DFT results

[hybrid DFT (HSE06)] monoclinic RuO2 in C2/m: DOS within ~0.2 eV of EF = 0.240 states/eV per atom
[DFT-PBEsol] LuIrAl in P-62m, -3.6% biaxial strain in the (0001) plane, other dimensions held: DOS within ~0.2 eV of EF = 0.634 states/eV per atom, strain energy = 45.87 meV per atom, mean in-plane stress (negative in compression) = -12.18 GPa
[LDA (VWN)] A15 AlV3, +1% isotropic strain within the (001) plane: DOS within ~0.2 eV of EF = 1.738 states/eV per atom
[SG4] hexagonal Sn3NiCo2La3 in P-62m: DOS within ~0.2 eV of EF = 0.672 states/eV per atom
[DFT (LDA)] rhombohedral CdMgZn2Ca2Ba in R3m: DOS within ~0.2 eV of EF = 0.882 states/eV per atom
[BEEF-vdW] hexagonal In2Mo2C in P6_3/mmc: DOS within ~0.2 eV of EF = 0.529 states/eV per atom
[DFT-PBEsol] orthorhombic Fe2ZrB4 in Immm: DOS within ~0.2 eV of EF = 0.642 states/eV per atom, spin polarization near the Fermi level = -61.08 %, largest on-site spin moment = 1.189 μB
[r2SCAN-L] orthorhombic Ti3Nb2ZrGe2Si in Amm2: DOS within ~0.2 eV of EF = 0.346 states/eV per atom